Computed values

Formula, Case, Method, Remark, Quadrupole coupling C_Q of ¹⁷O [MHz], Field-gradient asymmetry η
InGaZnO4 in a low-density amorphous state at 5.24 g/cm³, "O atom (neighbours Ga at 1.84 Å (which has 4 O), Zn at 1.91 Å (4 O), Zn at 1.97 Å (5 O), In at 2.63 Å (4 O); H at 2.05 Å; 2.05 Å from the defect) at an O vacancy holding one H (charge -1; as H on metal; the missing O was bonded to 1 In, 2 Ga and 1 Zn; nearest metals Zn at 1.6 Å, In at 2.0 Å, Ga at 2.3 Å, In at 3.2 Å and Ga at 3.4 Å)", DFT-r2SCAN, "such values missed their lab check; a learned potential made the glass; it may ionize in a larger cell; metals trap two of the electrons, and in HSE06 such forms are almost never as stable as charge +1; the sign means little, as η is near 1", 2.98, 0.89